| Compound | Symmetry | Theory | Remark | ⟨m<sub>h</sub>*⟩ (HSE06) [m_e] |
|---|---|---|---|---|
| CuGa<sub>3</sub>P<sub>2</sub>Se<sub>2</sub> | P-4m2 | HSE06 with spin-orbit coupling where it matters, averaged at 300 K, over all directions | - | 0.64 |
| chalcopyrite MgSnAs2 | I-42d | HSE06 with spin-orbit coupling where it matters, averaged at 300 K, over all directions | - | 0.51 |
| Sr2PrInSe5 | Cmc21 | HSE06 with spin-orbit coupling where it matters, averaged at 300 K | without spin-orbit coupling | 1.66 |
| CaY<sub>2</sub>O<sub>4</sub> | Cmce | HSE06 with spin-orbit coupling where it matters, averaged at 300 K, over all directions | - | 2.02 |
| Ba<sub>2</sub>PrInTe<sub>5</sub> | Cmc2<sub>1</sub> | HSE06 with spin-orbit coupling where it matters, averaged at 300 K | without spin-orbit coupling | 0.72 |
| InAl3N4 | Cm | HSE06 with spin-orbit coupling where it matters, averaged at 300 K, over all directions | - | 1.48 |
| AgAl3As2Te2 | P-4m2 | HSE06 with spin-orbit coupling where it matters, averaged at 300 K, over all directions | - | 0.65 |